DFT results

r2SCANh gives Be8Cd7ZnSn16P32 (P-4) a net spin moment of 0.0 μB per atom.
DFT (r2SCAN) predicts that Ru$_5$Si$_3$ (010) (Pbam) has a surface energy γ of 2.4 J m-2.
hybrid DFT (HSE06) gives In$_2$SnBr$_6$ (P2$_1$/c) a computed bandgap energy of 2.6 eV.
hybrid DFT (HSE06) predicts that Sc$_2$Ti$_2$O$_7$ (Fd$\bar{3}$m) has a computed smallest direct band-gap energy E$_g$,dir of 3.99 eV.
the study of a defect (r2SCAN, along one configuration coordinate) predicts that $\mathrm{Cu_{Mg}}$ in Mg$_2$Si$_2$As$_3$P (C2) has a full width at half maximum of the defect emission at 300 K of 0.17 eV.
r2SCAN+rVV10 gives Mo$_5$Sb$_4$ (I4/m) an atomic volume of 20 Å³/atom.
DFT (r2SCAN) gives YFe$_{10}$Si$_2$ (C2/m) a maximum atomic magnetic moment μ$_{max}$ of 2.79 μB, a magnetization of 1.68 T, an absolute value of the spin polarization at E$_F$ of 34 % and an energy by which FM order is favored over the best competing order of 145 meV per magnetic atom. In the lab, YFe10Si2 (ThMn12 type, I4/mmm) shows a saturation moment per atom of 1.082 μB (77 K).
r2SCAN+rVV10 predicts that CuTiF$_6$ (010) (P$\bar{1}$) has an ionization potential (semilocal DFT) of 8.05 eV and an electron affinity at the semilocal level of 6.91 eV.